We ran r2SCAN+rVV10 on CO adsorbed on bare cubic TaN(100), distorted (coverage 0.65 per nm², intact) (remark: the thin slab distorts; the surface is metastable, as it has a lower form; at best metastable, as a reacted form is lower in r2SCAN+rVV10; a bond of the surface opens) and found that its shortest bond from adsorbate O to surface Ta is 2.29 Å, its shortest bond from adsorbate C to surface N is 1.19 Å and its largest change in C-O bond length on adsorption is 0.092 Å.